Calculated properties

- rutile hafnium(IV) oxide: MACE-MPA-0 (machine-learned potential) total-energy difference E − E_Pca21 -3.73 meV per atom